Calculated properties

We ran rVV10 on a sheet of ZnI2 in P42/nmc (1 layer) and found that its cleavage energy is 0.27 J/m².

We ran hybrid DFT (HSE06) on a thin (110)-oriented layer of HgSe (around 9 angstroms thick, outermost selenium swapped out for tellurium) and found that its electron affinity is 4.05 eV.

When monoclinic Sn2BiSb3Te8 in Pm, monoclinic is calculated with DFT-LDA (remark: doubtful: the gap is so narrow that the bands may be crossed or inverted), the calculated band gap is 0.05 eV.

We ran DFT (PBE) on a neutral F monovacancy in fluorite CaF2 (supercell of 24 atoms) and found that its net spin moment of the cell is 1 μB and its largest spin moment on one atom is 0.031 μB.